DFT results

Task: estimate the r2SCAN+rVV10 result for Ni3MnTe8 (C2/m).
Answer: n(Te 5p) per atom summed over filled states 4.2 and mean energy of the filled tellurium 5p states measured from the Fermi level -3.48 eV

Q: What does r2SCAN give for Y4ZnInAl2 (R-3m)?
A: The imaginary part of the interband dielectric function at 0.5 eV is 16, the imaginary part of the interband dielectric function at 0.75 eV is 7.1, the imaginary part of the interband dielectric function at 1 eV is 12, the imaginary part of the interband dielectric function at 1.25 eV is 30, the imaginary part of the interband dielectric function at 1.5 eV is 38 and the imaginary part of the interband dielectric function at 2 eV is 28.

Q: What does r2SCAN give for monoclinic KBaRhO₃ (#12)?
A: The nearest-neighbour bond length d(Rh–O) is 1.88 Å, the nearest-neighbour bond length d(Ba–O) is 2.62 Å and the nearest-neighbour bond length d(K–O) is 2.84 Å.

Task: estimate the r2SCAN+rVV10 shifted to the HSE06 gap result for orthorhombic RbLa₂Br₇ (#65).
Answer: photon energy hν at the 1 per micron onset of direct absorption 4.53 eV, calculated absorption threshold measured from the band-gap energy 0.27 eV, photon energy hν at the 10 per micron onset of direct absorption 5.29 eV, direct optical absorption coefficient α at λ = 589 nm 0.00 per μm and ideal PCE at 0.5 μm absorber thickness (direct transitions only) 0.0 %

Q: What does r2SCAN give for orthorhombic Nb₂Ru₂In (#63)?
A: The n(Nb 4d) per atom summed over filled states is 4.1, the mean energy of the filled niobium 4d states measured from the Fermi level is -2.82 eV, the n(Ru 4d) per atom summed over filled states is 7.3, the mean energy of the filled ruthenium 4d states measured from the Fermi level is -2.88 eV, the n(In 5s) per atom summed over filled states is 1.0 and the mean energy of the filled indium 5s states measured from the Fermi level is -7.05 eV.

Q: What does r2SCAN give for triclinic Ba₃Al₃N₅ (#2)?
A: The average volume per atom is 16.2 A^3/atom.

Task: estimate the r2SCAN+U+rVV10 result for monoclinic CsNiFe₂Cl₈ (#12).
Answer: net magnetization 0.25 T and spin polarization at the Fermi level -100 %

Task: estimate the HSE06 result for rhombohedral KSc₃Cr₂O₈(OH)₆ (#166).
Answer: calculated minimum direct energy gap 4.23 eV and calculated E_gap with SO coupling 4.20 eV

Task: estimate the r2SCAN+rVV10 shifted to the HSE06 gap result for monoclinic C₃H₆ClNO (#14).
Answer: long-wavelength limit of the optical refractive index n_∞ 1.61, high-frequency dielectric constant ε_∞ 2.58, n(589 nm) 1.62, long-wavelength birefringence 0.087, birefringence Δn at 589 nm 0.093 and Abbe number (ν_d) 57

Task: estimate the r2SCAN result for rhombohedral Ca₄ScHf₃As₈ (#166).
Answer: mean atoms-in-molecules (AIM) charge on Ca 1.42 e, mean atoms-in-molecules (AIM) charge on Sc 1.68 e, mean atoms-in-molecules (AIM) charge on Hf 1.89 e and mean atoms-in-molecules (AIM) charge on As -1.63 e

Q: What does r2SCAN give for La3Zn3Ge2 (Cmcm)?
A: The average Bader volume of La is 25.0 Å^3, the average Bader volume of Zn is 22.7 Å^3 and the average Bader volume of Ge is 27.3 Å^3.

Q: What does r2SCAN+rVV10 give for rhombohedral Nb₄MoSe₁₀ (#160)?
A: The ΔH_f is -0.95 eV per atom.

Q: What does r2SCAN give for trigonal ScHfAg₂Sn₂ (#156)?
A: The imaginary part of the interband dielectric function at 0.5 eV is 11, the imaginary part of the interband dielectric function at 0.75 eV is 21, the imaginary part of the interband dielectric function at 1 eV is 28, the imaginary part of the interband dielectric function at 1.25 eV is 29, the imaginary part of the interband dielectric function at 1.5 eV is 30 and the imaginary part of the interband dielectric function at 2 eV is 20.

Task: estimate the r2SCAN result for rhombohedral SrCaMg₂Au₄ (#166).
Answer: hyperbolic window width 0.00 eV and average interband ε₂ between 800 and 2500 nm 22

Task: estimate the r2SCAN+rVV10 result for Sb-121 Moessbauer spectrometry of monoclinic silver antimony diselenide (#15).
Answer: antimony isomer shift referenced to InSb -6.11 mm/s, Sb quadrupole coupling constant 4.97 mm/s, principal component of the electric field gradient at the antimony site -11.3 ×10²¹ V/m² and Sb quadrupolar asymmetry parameter η_Q 0.48

Task: estimate the r2SCAN result for Mg5Zn2In4 (Pbam).
Answer: maximum ρλ over the transport axes 16.9 ×10⁻¹⁶ Ω m²